{"formula": "Be4Se3O", "sg": "P-43m", "case": "-2% uniaxial strain along [110]", "xc": "SOGGA11-X", "theoretical E_g [eV]": 4.29}
{"formula": "Zn2SeTe", "sg": "P3m1", "xc": "PET-MAD-S 1.6 (machine-learned potential)", "Voigt–Reuss–Hill shear modulus [GPa]": 26.52, "Young's modulus (Voigt–Reuss–Hill average) [GPa]": 68.19, "second-order elastic constant C11 [GPa]": 89.75, "second-order elastic constant C12 [GPa]": 37.71, "second-order elastic constant C13 [GPa]": 28.94, "second-order elastic constant C33 [GPa]": 106.8}
{"formula": "La2AlNiO6", "sg": "C2/m", "xc": "SevenNet-0 (machine-learned potential)", "remark": "doubtful: the cell and its end members may not have kept one structure", "excess enthalpy over a mechanical mixture of Imma LaNiO3 and Imma LaAlO3 [meV/atom]": 37.76}
{"formula": "Ba3SrNb2O9", "sg": "P-3m1", "case": "-1.2% biaxial strain in the (0001) plane", "xc": "LDA", "theoretical minimum direct energy gap [eV]": 3.039}
{"formula": "NaAlP2Se6", "sg": "C2", "xc": "r2SCAN+D3(BJ)-ATM", "m_e* [m₀]": 0.34}
{"formula": "CdSe", "sg": "R3m", "xc": "TASK", "theoretical minimum direct energy gap [eV]": 2.021, "measured": "CdSe (P63mc): band gap = 1.7 eV (300 K)"}
{"formula": "Hf3InN4", "sg": "Pm-3m", "xc": "MACE-MPA-0 (machine-learned potential)", "average volume per atom [Å³ per atom]": 11.9}
{"formula": "YAg", "sg": "P63/mmc", "xc": "r2SCAN", "lowest ω_opt(Γ) (< 0 if imaginary) [1/cm]": 91.15}
{"formula": "LaHf2NbO8", "sg": "I-4", "xc": "PBEsol", "remark": "without LO-TO splitting", "ω_max(Γ) [1/cm]": 779}
{"formula": "TiV3CN3", "sg": "Pm-3m", "xc": "LAK", "average volume per atom [Å³ per atom]": 9.2}
{"formula": "Au2NiIn", "sg": "I-4m2", "case": "on the lattice of Au2AgIn", "xc": "r2SCAN", "product of resistivity and electron mean free path, averaged over directions [10⁻¹⁶ Ω m²]": 11.30, "ρ_0λ within the basal plane [10⁻¹⁶ Ω m²]": 14.03, "product of resistivity and electron mean free path along the c direction [10⁻¹⁶ Ω m²]": 8.129}
{"formula": "ZrSn2S2Se4", "sg": "C2/m", "xc": "HSE06", "theoretical minimum direct energy gap [eV]": 1.349}
{"formula": "Pb3Sn3SeS5", "sg": "Cm", "case": "-0.75% biaxial strain in the (100) plane", "xc": "PBEsol", "energy relative to the unstrained structure [meV/atom]": 0.706, "mean in-plane stress σ_∥ (positive = tensile) [GPa]": -0.593}
{"formula": "Pb4CdTe5", "sg": "R-3m", "xc": "LDA", "remark": "doubtful: the gap is so narrow that the bands may be inverted", "m_e* [m₀]": 0.11}
{"formula": "hexagonal Li3P", "case": "at 9 GPa", "xc": "PBEsol", "remark": "without LO-TO splitting", "ω_max(Γ) [1/cm]": 583}
{"formula": "MgMoN2", "sg": "P63/mmc", "case": "+6.75% shear strain between [0001] and [11-20]", "xc": "PBEsol", "theoretical E_g [eV]": 0.67}
{"formula": "V2W", "sg": "I4/mmm", "case": "on the lattice of Ta2W", "xc": "PBEsol", "remark": "without LO-TO splitting", "ω_max(Γ) [1/cm]": 190}
{"formula": "Hf2NS", "sg": "P63/mmc", "xc": "SevenNet-0 (machine-learned potential)", "second-order elastic constant C44 [GPa]": 60.08, "Poisson's ratio (Voigt–Reuss–Hill average)": 0.320, "polycrystalline P-wave velocity [km/s]": 4.676, "S-wave velocity of the polycrystalline material [km/s]": 2.405, "θ_D from the mean sound velocity [K]": 328.0}
{"formula": "HfRuCoAl", "sg": "F-43m", "xc": "RPA@PBEsol", "remark": "doubtful: it includes the strain energy of another functional's geometry", "ΔH_f [eV/atom]": -0.66}
{"formula": "InGa5B2Sb8", "sg": "R3m", "case": "-3% uniaxial strain along [11-20], other dimensions held", "xc": "HISS", "energy relative to the unstrained structure [meV/atom]": 8.803, "applied uniaxial stress (σ > 0 for tension) [GPa]": -3.821}
{"formula": "Sr2PtH4", "sg": "I4/mmm", "xc": "LDA+SOC", "ΔH_f [eV/atom]": -0.71}
{"formula": "Si4GeC3", "sg": "P-43m", "case": "+1.6% biaxial strain in the (001) plane", "xc": "LDA", "density of states within about 0.2 eV of the Fermi energy [states/eV per atom]": 0.132}
{"formula": "Zn2GaAl", "sg": "C2/m", "case": "at 12 GPa", "xc": "HISS", "theoretical E_g [eV]": 0.00}
{"formula": "IrB", "sg": "I41md", "xc": "BEEF-vdW", "theoretical E_g [eV]": 0.00}